Co2NiAl (I4/mmm) / r²SCAN / DOS within ~0.4 eV of EF: 0.867 states/eV per atom / spin polarization near the Fermi level: -65.04 % / largest atomic spin magnetic moment: 1.678 Bohr magnetons